Calculated properties

Calculations on AgCu2Al [I-4m2] with hybrid DFT (HSE06) (remark: doubtful: it includes the strain energy of another functional's geometry) yield a ΔH_f of -0.1 eV per atom.